barium osmium molybdenum oxide (Ba2OsMoO6) (Fm-3m, #225) | r2SCAN+U | bulk modulus 171 GPa
Cs2ZrTe2S (Cmcm, #63) | GGA-PBE | energy of formation -1.19 eV per atom
intermetallic CaAuAl (Pnma, #62) | r²SCAN | volume 21.2 Å³ per atom
Zr2AsPSe2 (P-4m2, #115) | r²SCAN | volume 19.2 Å³ per atom
cesium rubidium calcium fluoride (Cs2RbCaF5) (Pmm2, #25) | the learned potential PET-MAD, at its own relaxed structure and not DFT's | volume in a learned potential, at its own relaxed structure 22.35 Å³ per atom | formation energy in a learned potential, at its own relaxed structures -3.350 eV per atom | energy above rivals in a learned potential, at its own relaxed structures 23 meV per atom
nickel oxide (Ni7O8) (P2/m, #10) | r2SCAN+U | energy of formation -1.09 eV per atom
SnICl (Pnma, #62) | optB86b-vdW | net moment 0.00 μB per atom
tungsten oxide (WO3) (P2_12_12_1, #19) | r2SCAN+D4 | density 8.21 g/cm³ | energy above competing phases 64 meV/atom [experiment: WO3 (P21/c): density = 7.13 g/cm³]